Computed values

Compound; Space group; System; Method; Remark; Result
5-layer stack of WS2 in AbA BcB CbC AcA CbC stacking; -; sites lettered from the bottom, anions in capitals; r²SCAN+rVV10; -; "interlayer gap d between layers 1 and 2 from the bottom, measured between facing atomic planes 3.129 Å; interlayer gap d between layers 2 and 3 from the bottom, measured between facing atomic planes 3.127 Å; interlayer gap d between layers 3 and 4 from the bottom, measured between facing atomic planes 3.120 Å; interlayer gap d between layers 4 and 5 from the bottom, measured between facing atomic planes 3.129 Å"
α-cristobalite SiO2(101) with single silanols (one OH per surface Si) at 4.9 per nm²; -; "reaction O-Hf(OiPr)3* + H2O → O-Hf(OH)(OiPr)2* + iPrOH (co-reactant's ligand exchange; following O-H* + Hf(OiPr)4 → O-Hf(OiPr)3* + iPrOH; the grafted Hf is bonded to one O and one OH of the surface), 1.63 nm² cell"; r²SCAN+rVV10; the reference surface relaxed to a lower form; "net Bader charge of the reacting Hf atom at the saddle point 2.71 e; net Bader charge of the reacting H atom at the saddle point 0.62 e"
aqueous-phase reaction between Si(OH)3(NHCH3) and H2O forming CH3(NH2) and Si(OH)4; -; undissociated molecules at 1 mol/L in pure water, no explicit solvent; LC-ωPBE-D3(BJ)/SMD//B3LYP-D4; checked against only a few measurements; Gibbs free energy of reaction at 25 °C -47.6 kJ mol⁻¹
amorphous 1:2:1 indium-gallium-zinc oxide; -; "O atom (bonded to 2 In and 1 Ga; 2.65 Å from the defect) at an O vacancy holding one H (charge +1; as H on metal; the missing O was bonded to 3 Ga; nearest metals Ga at 1.9 Å, Ga at 2.3 Å, Ga at 2.3 Å, Zn at 2.5 Å and Ga at 3.4 Å)"; DFT (r2SCAN); "such values missed their lab check; a learned potential made the glass"; "electric quadrupole coupling constant C_Q of the O-17 nucleus 5.34 MHz; electric field gradient asymmetry parameter 0.63"
Hf0.5Zr0.5O2, tetragonal, S.G. P42/nmc, 6.25% of cation sites occupied by Ce; -; clamped to the polar phase's (111) plane at -2% biaxial strain, in its own lowest orientation, one quasi-random Hf15Zr15Ce2O64 cell; r²SCAN+rVV10; the tetragonal cell is distorted, and is tetragonal only on average; "density 8.007 g/cm3; effective polar-mode frequency 277 cm-1"
Al(C2H5)F on Al-terminated Al3Ta(110); -; -; r²SCAN+rVV10//rev-vdW-DF2; the same calculation in rev-vdW-DF2 missed its lab check; formation energy referenced to solid Al and gas-phase CH4, HF and H2 -1.01 eV
an isolated pair of neutral O and Ba atoms; -; lowest electronic state found, head-on collision, by centre-of-mass energy; scalar-relativistic MP2; not checked against measurements; "internuclear separation at closest approach for E = 1000 eV 0.4774 Å; internuclear separation at closest approach for E = 3000 eV 0.312 Å"
SiMe3(NEt2) adsorbed on bare Mo(110); -; coverage 0.89 per nm², intact; vdW-DF2; the same calculation in r2SCAN+rVV10 missed its lab check; adsorbate binding energy Eb (more negative = stronger binding) -0.58 eV
water-solvated [Zr(C2H4NO2)2(OH)2(H2O)] complex; -; "capped octahedral, singlet, ligand bound by 2 amine N and 2 carboxyl O; ligand, in any protonation state: glycinate"; ωB97M-V/SMD//B3LYP-D4 with no outer waters; -; "orbital energy of the HOMO -10.210 eV; ε_LUMO (orbital may be diffuse) 0.646 eV; continuum solvation energy -204.0 kJ mol⁻¹; electric dipole moment 16.12 D"
the gas-phase dissociative ionization e⁻ + ScHEt2 → ScHEt + C2H5⁺ + 2 e⁻; -; -; CCSD(T)//ωB97X-D3(BJ); not checked against measurements; thermochemical threshold at 0 K 11.12 eV
wurtzite GaN with 16.7% Ca and 16.7% Hf on the cation sublattice; -; (0001) film at +2% biaxial strain, one quasi-random Ga32Ca8Hf8N48 cell; DFT (r2SCAN); not checked against measurements; "a-axis lattice parameter 3.422 Å; c lattice parameter 5.197 Å"
the reaction cymene* → cyclo[C(C(CH3)2)CHCHC(CH3)CHCH]* + H* on Ru(0001); -; cymene: p-cymene; harmonic transition-state theory on optB88-vdW//rev-vdW-DF2; the same calculation in rev-vdW-DF2 missed its lab check on barriers; "log10 kf(200 °C) in s⁻¹ 11.8; log10 kf(300 °C) in s⁻¹ 12.0; log10 kf(400 °C) in s⁻¹ 12.1; log10(k_rev/s⁻¹) at 300 °C, per site at unit coverages 6.4; log10 of the reaction probability per incident gas molecule at 300 °C 0.0"
O at an interstitial site in amorphous In-Ga-Zn oxide (In:Ga:Zn = 3:1:1 at. ratio); -; at a site where it rests at charge 0 as a peroxide ion, with O bonded to In at 2.23 Å, In at 2.26 Å, and O bonded to In at 2.08 Å, Ga at 2.14 Å, Fermi level at the conduction band minimum, against ½O2; DFT (r2SCAN); "a learned potential made the glass; not checked against measurements, and a related check on crystals missed; a single hole may be bound too weakly; one site in one model"; energy required to form the defect in charge state -1 0.60 eV
gas-phase ion-pair formation e⁻ + WCl5(NHMe2) → WCl4(NHMe2)⁺ + Cl⁻ + e⁻; -; -; ωB97M-V//ωB97X-D3(BJ); not checked against measurements; thermochemical threshold at 0 K 6.59 eV
ordered GeSe0.75S0.25; P-1; B_S, an ordered alloy; DD-RSH-CAM; -; "shortest B–Ge bond length, q = +1 2.02 Å; B dopant offset from the lattice site at q = +1 1.15 Å; shortest B–Ge bond length, q = -1 2.11 Å; B dopant offset from the lattice site at q = -1 0.23 Å; shortest B–Ge bond length, q = -2 2.11 Å; B dopant offset from the lattice site at q = -2 0.21 Å"
gas-phase dissociation CH2C≡CH⁺ → C2H⁺ + CH2; -; parent molecule: propargyl radical; ωB97M-V//ωB97X-D3(BJ); not checked against measurements; fragmentation energy at 0 K 9.26 eV
NH2 on Al-terminated RuAl(100); -; -; rev-vdW-DF2; this method missed its lab check; formation energy ΔEf with respect to gaseous NH3 and H2 -1.09 eV
C_Nb in Nb(110) (site depth 4.6 Å); -; C relaxes off the site; BEEF-vdW on rescaled rev-vdW-DF2 geometries; the same calculation in rev-vdW-DF2 missed its lab check on pure metals; substitutional defect formation energy (μ_C from gaseous CH4 minus 2 H2, μ_Nb from bulk solid Nb) 3.12 eV
clean AlN(10-10) surface; -; recoil ejection of Al from the surface, kick along the outward normal to the Al atom, which has 3 Al-N bonds to the surface and lies 0.21 Å below the highest atom, 0.93 nm² cell at 0 K; r²SCAN molecular dynamics; "not checked against measurements; from the kinematics of one elastic head-on hit from behind, so not a sputtering threshold"; "He ion energy at which the maximum energy transfer equals the threshold recoil energy 30.5 eV; Ne ion energy at which the maximum energy transfer equals the threshold recoil energy 14.0 eV; Ar ion energy at which the maximum energy transfer equals the threshold recoil energy 14.3 eV; Kr ion energy at which the maximum energy transfer equals the threshold recoil energy 18.6 eV; Xe ion energy at which the maximum energy transfer equals the threshold recoil energy 24.3 eV; threshold electron energy for knock-on ejection 148 keV"
Si(100)-(2×1), with one OH and one H on each dimer, and every OH on the same side of the row; -; "band of the antisymmetric C-H stretch of CH2 bonded to C and N (the lower in wavenumber of 2 such; one mode per cell) at the reacting site after the step O-H* + Hf(NEtMe)4 → O-Hf(NEtMe)3* + HNEtMe, 1.2 nm² cell"; rev-vdW-DF2; the product may have lower forms; average length of the bonds undergoing the stretching vibration 1.113 Å
aqueous [WO(C2H2O3)(OH)2(H2O)]; -; "distorted octahedral, singlet, ligand bound by 1 alcohol O and 1 carboxyl O; ligand, in any protonation state: glycolate"; B3LYP-D4/C-PCM with no outer waters; -; "bond length from W to the ligand's alcohol O 1.919 Å; bond length r(W–O) to the ligand's carboxyl group 2.063 Å; W–O distance (terminal oxo) 1.714 Å; W–OH bond length 1.897 Å; bond length R(W–OH₂) 2.384 Å"
the gas-phase dissociative electron attachment e⁻ + BMe(NH2)2 → BMe(NH2) + NH2⁻; -; -; B2GP-PLYP-D3(BJ)//ωB97X-D3(BJ); not checked against measurements; thermochemical threshold at 0 K 4.75 eV
single B-for-Ni substitution (site depth 0.7 Å) in Ni-terminated δ-Ni2Si(100); -; axes b < a < c; rev-vdW-DF2; -; "height h of B above the top atoms of the bare surface -0.91 Å; B displacement from the ideal lattice site 0.36 Å; shortest B–Si distance 2.10 Å; shortest B–Ni distance 2.11 Å; atoms-in-molecules (AIM) charge of boron -0.62 e; maximum host-atom displacement 0.42 Å"
the second transition state in the aqueous cleavage of the Ti-N bond of Ti(OH)3-NHTi(OH)3 (a cluster model of the oxidised surface of a nitride of Ti) by oxalic acid; -; "3 further explicit waters, etchant at 1 mol/L, a path on which the metal first binds the new group; at this point: Ti-O forms"; B3LYP-D4/C-PCM; -; "Ti-N bond distance (bond to the leaving group) 2.130 Å; modulus of the imaginary frequency ωi 61 cm-1; r(Ti–O, forming) 3.167 Å; forming bond–leaving group bond angle 90 degrees"
two-atom system of uncharged Cs and W in free space; -; lowest electronic state found, relative to the separate atoms; scalar-relativistic Hartree-Fock; "not checked against measurements; lacks spin-orbit coupling, which matters here"; "interaction energy at a separation of 1.2 Å 148.8 eV; interaction energy at a separation of 1.3 Å 102.0 eV; interaction energy at a separation of 1.4 Å 69.85 eV; interaction energy at a separation of 1.5 Å 48.44 eV; interaction energy at a separation of 1.6 Å 33.85 eV; interaction energy at a separation of 1.8 Å 16.62 eV"
Sb6 cluster adsorbed on monolayer MoS2; -; lowest flat-lying form; r²SCAN+rVV10; the flat form isn't level; "d_min(Sb-Sb) in the cluster 2.66 Å; shortest adsorbate–S(surface) distance 3.31 Å; net Bader charge of the cluster 0.25 e; μ_spin(cluster), Hirshfeld 0.2 μ_B; cluster–substrate binding energy excluding the relaxation of the detached cluster (positive = bound) 1.09 eV"
a parallel bilayer of ZrS2 on H-MoTe2 with its upper layer shifted 5/6 of the cell's long diagonal from AbA AbC stacking; -; sites lettered from the bottom, anions in capitals, strained to a common lattice, AbA BcA is at 1/3; r²SCAN+rVV10; "not checked against measurements; rough, as the gap is nearly or fully closed"; "E_rel (reference: AbA BcA stacking) 57.21 meV per unit cell; distance from the top atomic plane of the lower layer to the bottom atomic plane of the upper layer 3.606 Å; potential step ΔV (upper minus lower vacuum) -285.4 mV"
clean α-Al2O3(0001); -; "surface Al atom (bonded to 3 O, and to O of the adsorbate; 0.3 Å above the adsorbate-free surface's top heavy atom) beside intact adsorbed H2O, coverage 0.73 per nm²"; r²SCAN ΔSCF on r²SCAN+rVV10 geometries; -; "Al 2p3/2 binding energy shift relative to the substrate peak 0.10 eV; Al 2p3/2 CLS in the initial-state approximation, relative to the substrate peak -0.42 eV; screening component of the substrate-referenced aluminum 2p3/2 binding-energy shift 0.52 eV"
Si3Ge (P-4m2) with As on 2.08% of the Si sites (7.5×10²⁰ cm⁻³); -; ordered alloy, periodic array of neutral dopants, site beside 2 Si and 2 Ge, at the undoped r2SCAN lattice, site symmetry mm2, no spin-orbit coupling; LAK on r²SCAN geometries; "not checked against measurements; another form is close in energy, and other methods may prefer it; the sampled k-points may miss some valleys"; Fermi level relative to the conduction band minimum 0.328 eV
gas-phase proton-transfer reaction SiH3CH3 + HCl → SiH3Cl + CH4; -; -; CCSD(T)//ωB97X-D3(BJ); the same calculation in ωB97M-V missed its lab check on activation energies; enthalpy of activation at 298 K (singlet pathway, from separated reactants) 176.8 kJ mol⁻¹
a free-standing (112) film of 8 cation layers cut from tetragonal (P42/nmc) ZrO2; -; indexed on a 3.6 × 3.6 × 5.2 Å cell, 1×2 cell, bare; r²SCAN+rVV10; "not checked against measurements; it may have no barrier to the lower form; only metastable"; "layer-averaged cation Bader charge (cation layer 1, numbered from the side with the higher vacuum level) 2.60 e; layer-averaged cation Bader charge (cation layer 2, numbered from the side with the higher vacuum level) 2.65 e; layer-averaged cation Bader charge (cation layer 3, numbered from the side with the higher vacuum level) 2.69 e; layer-averaged cation Bader charge (cation layer 4, numbered from the side with the higher vacuum level) 2.69 e; layer-averaged cation Bader charge (cation layer 5, numbered from the side with the higher vacuum level) 2.68 e; layer-averaged cation Bader charge (cation layer 6, numbered from the side with the higher vacuum level) 2.69 e"
Ge(110) surface with H termination; -; "reaction PH3(g) + H* → PH2* + H2(g) (exchange with a surface group; the two bonds swap partners) at a surface Ge atom, 1.36 nm² cell"; ωB97M-V//r²SCAN+rVV10; not checked against measurements; "adsorption energy before reaction (negative if bound) -0.18 eV; reaction energy from separated reactants to separated products -0.24 eV; product-complex energy relative to the separated reactants (products adsorbed, not yet desorbed) -0.28 eV; desorption energy of the gas-phase product 0.05 eV"